Simulation summary

Task: estimate the LC-ωPBE-D3(BJ)/SMD//B3LYP-D4 result for the aqueous cleavage of the Ta-O bond of TaO(OH)2-OTaO(OH)2 (a cluster model of Ta2O5) by F⁻ (3 further explicit waters, etchant at 1 mol/L, an alternative to the lowest path found, a path on which the metal first binds the new group) (remark: this method missed its lab check; the metal has fewer neighbors than in many solids, so may react far more easily than its film; the metal may hold too few waters; ωB97M-V's barriers on metals are below measured ones; forms with a further bridge, which can be much lower, were left out).
Answer: Gibbs energy barrier at 25 °C (largest rise from the reactants or any minimum reached first) 70.6 kJ/mol

Q: What does ωB97M-V/SMD//B3LYP-D4 give for Si–Si bond scission in SiF3-SiH3 (Si cluster model) by aqueous F⁻ in the presence of NH4⁺ (3 additional explicit water molecules, 1 M preassociated etchant, associative pathway) (remark: this method missed its lab check)?
A: The Gibbs energy barrier at 25 °C (largest rise from the reactants or any minimum reached first) is 81.6 kJ/mol and the log10 of the Eyring rate per bond in s⁻¹ (25 °C, 1 mol/L of preassociated etchant) is -1.5.

Task: estimate the LC-ωPBE-D3(BJ)/SMD//B3LYP-D4 result for the cleavage of the Y–O bond by HCl in water for the Y(OH)2(H2O)-OY(OH)2(H2O) cluster model of Y2O3 (3 additional explicit water molecules, 1 M pre-associated etchant, alternative to the lowest pathway found, incoming group binds to the metal first) (remark: this method missed its lab check; the metal has fewer neighbors than in many solids, so may react far more easily than its film; the metal may hold too few waters; ωB97M-V's barriers on metals are below measured ones; forms with a further bridge, which can be much lower, were left out).
Answer: Gibbs energy barrier at 25 °C (largest rise from the reactants or any minimum reached first) 51.1 kJ/mol

Q: What does DLPNO-CCSD(T)/CBS//B3LYP-D4 plus ωB97M-V/SMD solvation give for the aqueous cleavage of the Si-H bond of SiH(SiH3)2-H (a cluster model of silicon) by HF (2 further explicit waters, etchant at 1 mol/L, associative path) (remark: this method missed its lab check)?
A: The Gibbs energy barrier at 25 °C (largest rise from the reactants or any minimum reached first) is 134.4 kJ/mol and the log10 of the Eyring rate per bond in s⁻¹ (25 °C, 1 mol/L of etchant) is -10.8.

Task: estimate the ωB97M-V/SMD//B3LYP-D4 result for low-k organosilicate cluster model Si(CH3)2O(SiH2O) (ring), Si-O bond of Si(CH3)2-O, aqueous cleavage by H3PO4 (3 additional explicit water molecules, 1 M etchant, associative pathway, not the lowest path found) (remark: this method missed its lab check).
Answer: Gibbs energy barrier at 25 °C (largest rise from the reactants or any minimum reached first) 57.4 kJ/mol

Q: What does ωB97M-V/C-PCM//B3LYP-D4 give for the aqueous oxidation of the Si-Si bond of SiH2-Si on an edge of a ten-atom cage cut from silicon and capped with H, as on a (100) face (a cluster model of silicon) by H2SO5 (3 further explicit waters, etchant at 1 mol/L, its parts already together, one-step oxidation) (remark: this method missed its lab check; another saddle is lower in this method)?
A: The Gibbs energy barrier at 25 °C (largest rise from the reactants or any minimum reached first) is 164.6 kJ/mol and the log10 of the Eyring rate per bond in s⁻¹ (25 °C, 1 mol/L of preassociated etchant) is -16.0.

Q: What does ωB97M-V/SMD//B3LYP-D4 give for aqueous-phase Si–O bond scission by H3PO4 + H3O⁺ in the SiO2 model cluster Si(OSiH3)2(OH)-OH (with 3 extra waters treated explicitly, 1 mol L⁻¹ preassembled etchant, via an associative path other than the lowest path identified) (remark: this method missed its lab check)?
A: The Gibbs energy barrier at 25 °C (largest rise from the reactants or any minimum reached first) is 70.2 kJ/mol.

Task: estimate the PBE0-D3(BJ)/SMD//B3LYP-D4 result for the cleavage of the Ge–O bond by HCl in water for the Ge(OGeH3)2(OH)-OGeH3 cluster model of GeO2 (3 additional explicit water molecules, 1 M preassociated etchant, associative pathway) (remark: this method missed its lab check).
Answer: Gibbs energy barrier at 25 °C (largest rise from the reactants or any minimum reached first) 30.1 kJ/mol and log10 of the Eyring rate per bond in s⁻¹ (25 °C, 1 mol/L of preassociated etchant) 7.5

Q: What does ωB97M-V/C-PCM//B3LYP-D4 give for the SiHF-Si bond along an edge of a ten-atom silicon cage with H caps, as on Si(100), under aqueous peracetic acid/HF oxidation (3 explicit H2O added, c(etchant) = 1 mol/L, etchant parts already associated, alternative path other than the lowest, one-step oxidation) (remark: this method missed its lab check)?
A: The Gibbs energy barrier at 25 °C (largest rise from the reactants or any minimum reached first) is 91.5 kJ/mol.

Task: estimate the LC-ωPBE-D3(BJ)/SMD//B3LYP-D4 result for Si–C scission (cluster: Si(OSiH3)2(OH)-CH3, model for: low-k SiCOH, etchant: aq. HF with H3O⁺) (3 additional explicit water molecules, 1 M preassociated etchant, associative pathway) (remark: this method missed its lab check).
Answer: Gibbs energy barrier at 25 °C (largest rise from the reactants or any minimum reached first) 166.2 kJ/mol and log10 of the Eyring rate per bond in s⁻¹ (25 °C, 1 mol/L of preassociated etchant) -16.3

Task: estimate the ωB97M-V/SMD//B3LYP-D4 result for the aqueous oxidation of the Si-Si bond of SiH-Si under the dimer of a nine-atom cage cut from Si(100) and capped with H (a cluster model of silicon) by peracetic acid (reactants plus 3 explicit H2O, etchant conc. 1 M, multistep oxidative route) (remark: this method missed its lab check).
Answer: Gibbs energy barrier at 25 °C (largest rise from the reactants or any minimum reached first) 108.4 kJ/mol, log10 of the Eyring rate per bond in s⁻¹ (25 °C, 1 mol/L of etchant) -6.2 and log10 of the second-order Eyring rate constant per bond in L mol⁻¹ s⁻¹ (25 °C, dilute limit) -6.2

Q: What does PBE0-D3(BJ)/SMD//B3LYP-D4 give for the aqueous cleavage of the W-O bond of WO2(OH)-OWO2OH (a cluster model of WO3) by HF2⁻ (3 further explicit waters, etchant at 1 mol/L, a path on which the metal first binds the new group) (remark: this method missed its lab check; the metal has fewer neighbors than in many solids, so may react far more easily than its film; the metal may hold too few waters; ωB97M-V's barriers on metals are below measured ones; forms with a further bridge, which can be much lower, were left out)?
A: The Gibbs energy barrier at 25 °C (largest rise from the reactants or any minimum reached first) is 49.7 kJ/mol and the log10 of the Eyring rate per bond in s⁻¹ (25 °C, 1 mol/L of etchant) is 4.1.

Q: What does ωB97M-V/C-PCM//B3LYP-D4 give for the aqueous oxidation of the Ge-Si bond of GeH2(SiH3)-SiH3 (a cluster model of SiGe) by H2O2 (1 further explicit water, etchant at 1 mol/L, an alternative to the lowest path found, one-step oxidation) (remark: this method missed its lab check; ωB97M-V's barriers for Ge and SiGe are far above those from measured etch rates)?
A: The Gibbs energy barrier at 25 °C (largest rise from the reactants or any minimum reached first) is 151.3 kJ/mol.

Q: What does PBE0-D3(BJ)/SMD//B3LYP-D4 give for Si–H bond oxidation by peracetic acid (PAA) in water for the Si(GeH3)(SiH3)2-H cluster model of SiGe (3 additional explicit water molecules, 1 M etchant, single-step oxidation) (remark: this method missed its lab check; another saddle is lower in this method)?
A: The Gibbs energy barrier at 25 °C (largest rise from the reactants or any minimum reached first) is 125.2 kJ/mol and the log10 of the Eyring rate per bond in s⁻¹ (25 °C, 1 mol/L of etchant) is -9.1.

Task: estimate the ωB97M-V/SMD//B3LYP-D4 result for Si–O bond cleavage in Si(OH)3-OH via acid hydrolysis with H3O⁺ in water (2 additional explicit H₂O, etchant at 1 mol L⁻¹, associative reaction path) (remark: this method missed its lab check; probably too high, as the hydronium must stay beside the bond).
Answer: Gibbs energy barrier at 25 °C (largest rise from the reactants or any minimum reached first) 56.6 kJ/mol, log10 of the Eyring rate per bond in s⁻¹ (25 °C, 1 mol/L of etchant) 2.9 and log10 of the second-order Eyring rate constant per bond in L mol⁻¹ s⁻¹ (25 °C, dilute limit) 2.9

Task: estimate the ωB97M-V/SMD//B3LYP-D4 result for the aqueous cleavage of the Ge-O bond of Ge(GeH3)3-OGeH3 (a cluster model of germanium's native oxide) by HCl (3 further explicit waters, etchant at 1 mol/L, its parts already together, an alternative to the lowest path found, direct path with no adduct) (remark: this method missed its lab check).
Answer: Gibbs energy barrier at 25 °C (largest rise from the reactants or any minimum reached first) 26.1 kJ/mol

Task: estimate the r2SCAN-D4/SMD//B3LYP-D4 result for the cleavage of the Hf–O bond by H3PO4 in water for the Hf(OH)2F-OHf(OH)3 cluster model of HfO2 (3 addl. explicit H2O, 1 M etchant, alt. path (not lowest found), ligand association at the metal first) (remark: this method missed its lab check; the metal has fewer neighbors than in many solids, so may react far more easily than its film; the metal may hold too few waters; ωB97M-V's barriers on metals are below measured ones; forms with a further bridge, which can be much lower, were left out).
Answer: Gibbs energy barrier at 25 °C (largest rise from the reactants or any minimum reached first) 46.9 kJ/mol

Task: estimate the r2SCAN-D4/SMD//B3LYP-D4 result for the oxidation of the Si–Ge bond in SiGe (modeled as a SiH(GeH3)(OH)-GeH3 cluster) by H2O2 together with F⁻ in aqueous solution (multi-step oxidation pathway, 3 extra explicit waters, 1 mol L⁻¹ pre-associated etchant) (remark: this method missed its lab check; ωB97M-V's barriers for Ge and SiGe are far above those from measured etch rates).
Answer: Gibbs energy barrier at 25 °C (largest rise from the reactants or any minimum reached first) 51.6 kJ/mol and log10 of the Eyring rate per bond in s⁻¹ (25 °C, 1 mol/L of preassociated etchant) 3.8

Q: What does LC-ωPBE-D3(BJ)/SMD//B3LYP-D4 give for the wet hydrolysis step breaking the Si–C bond of Si(OH)3–C6H5, a low-k film cluster model with or without prior plasma exposure (adduct-free direct route in pure H₂O, 3 explicit waters in addition to the reactants) (remark: this method missed its lab check)?
A: The Gibbs energy barrier at 25 °C (largest rise from the reactants or any minimum reached first) is 166.7 kJ/mol and the log10 of the Eyring rate per bond in s⁻¹ (25 °C, in pure water) is -16.4.

Q: What does ωB97M-V/C-PCM//B3LYP-D4 give for the cleavage of the Si–O bond by aqueous F⁻ in the Si(OSiH3)(OH)2-OSiH3 cluster model of SiO2 (no added explicit waters, c(etchant) = 1 mol dm⁻³, via an associative pathway) (remark: this method missed its lab check; with so few waters the barrier may be far off)?
A: The Gibbs energy barrier at 25 °C (largest rise from the reactants or any minimum reached first) is 39.8 kJ/mol and the log10 of the Eyring rate per bond in s⁻¹ (25 °C, 1 mol/L of etchant) is 5.8.

Q: What does ωB97M-V/SMD//B3LYP-D4 give for the silicon nitride wet-etch step in which H2O cleaves the Si-N bond of the model cluster SiF3-N(SiH3)2 in aqueous solution (in water alone, 1 additional explicit solvent water, associative mechanism) (remark: this method missed its lab check; ωB97M-V's Si-N barriers are far below those from measured etch rates)?
A: The Gibbs energy barrier at 25 °C (largest rise from the reactants or any minimum reached first) is 62.0 kJ/mol and the log10 of the Eyring rate per bond in s⁻¹ (25 °C, in pure water) is 1.9.

Q: What does PBE0-D3(BJ)/SMD//B3LYP-D4 give for aqueous-phase rupture of the W–N linkage in WO2(OH)-NHWO2OH, a molecular model of surface-oxidised tungsten nitride, by water alone (pure-water hydrolysis, 3 explicit water molecules added) (remark: this method missed its lab check; the metal has fewer neighbors than in many solids, so may react far more easily than its film; the metal may hold too few waters; ωB97M-V's barriers on metals are below measured ones; forms with a further bridge, which can be much lower, were left out)?
A: The Gibbs energy barrier at 25 °C (largest rise from the reactants or any minimum reached first) is 22.8 kJ/mol and the log10 of the Eyring rate per bond in s⁻¹ (25 °C, in pure water) is 8.8.

Q: What does r2SCAN-D4/SMD//B3LYP-D4 give for the W–O bond-breaking reaction in the etching of WO3 by aqueous HF2⁻ with NH4⁺, modeled by the WO2(OH)-OWO2OH cluster (3 additional explicit water molecules, 1 M preassociated etchant, incoming ligand binds to the metal first) (remark: this method missed its lab check; the vibrations don't confirm a saddle; the metal has fewer neighbors than in many solids, so may react far more easily than its film; the metal may hold too few waters; ωB97M-V's barriers on metals are below measured ones; forms with a further bridge, which can be much lower, were left out)?
A: The Gibbs energy barrier at 25 °C (largest rise from the reactants or any minimum reached first) is 53.4 kJ/mol and the log10 of the Eyring rate per bond in s⁻¹ (25 °C, 1 mol/L of preassociated etchant) is 3.4.

Task: estimate the LC-ωPBE-D3(BJ)/SMD//B3LYP-D4 result for the aqueous cleavage of the Nb-O bond of NbO(OH)2-ONbO(OH)2 (a cluster model of Nb2O5) by HF with H3O⁺ (3 further explicit waters, etchant at 1 mol/L, its parts already together, a path on which the metal first binds the new group) (remark: this method missed its lab check; the metal has fewer neighbors than in many solids, so may react far more easily than its film; the metal may hold too few waters; ωB97M-V's barriers on metals are below measured ones; forms with a further bridge, which can be much lower, were left out).
Answer: Gibbs energy barrier at 25 °C (largest rise from the reactants or any minimum reached first) 35.4 kJ/mol and log10 of the Eyring rate per bond in s⁻¹ (25 °C, 1 mol/L of preassociated etchant) 6.6